Calculated properties

r2SCAN+rVV10 gives cesium lanthanum telluride (CsLaTe2) [R-3m] a formation energy from the elements of -1.8 eV/atom.

r2SCAN predicts that YbWO4 [Pbcn] has a formation energy from the elements of -2.9 eV/atom.

r2SCAN+rVV10 predicts that NbXeF7 [P-1] has a formation energy from the elements of -2.5 eV/atom.

r2SCAN+U predicts that CoSr2GeO6 [I4/mmm] has a formation energy from the elements of -2.2 eV/atom.

r2SCAN+rVV10 gives Li2GeSe3 [P21/c] a formation energy from the elements of -0.9 eV/atom.

r2SCAN+D4 gives TiP2O7NH3 [P3] a formation energy from the elements of -2.1 eV/atom.

r2SCAN gives zirconium rhenium nitride (Zr2Re7N14) [C2221] a formation energy from the elements of -0.5 eV/atom.

r2SCAN gives sodium aluminum sulfide (NaAlS2) [I-42d] a formation energy from the elements of -1.4 eV/atom.

r2SCANh gives pyrochlore Ir2Nd2O7 a formation energy from the elements of -2.2 eV/atom.

r2SCAN gives zirconium tin ruthenium oxide (Zr24Sn7RuO64) [Cm] a formation energy from the elements of -3.2 eV/atom.

r2SCAN gives scandium hafnium nitride (Sc4HfN5) [I4/mmm] a formation energy from the elements of -2.2 eV/atom.

r2SCAN+rVV10 gives Mg7Sc14Zr2Te28Se4 [Cmm2] a formation energy from the elements of -1.3 eV/atom.

r2SCAN predicts that LaBaLiTeO6 [R3] has a formation energy from the elements of -2.5 eV/atom.

r2SCAN+U gives wurtzite BeO a formation energy from the elements of -3.1 eV/atom. In the lab, it shows a formation enthalpy of -610.9 kJ/mol (298 K).

HSE06 gives CaHfN2 [R-3m] a formation energy from the elements of -1.6 eV/atom.

r2SCAN predicts that Ca2Ti4O7 [I4/mmm] has a formation energy from the elements of -3.0 eV/atom.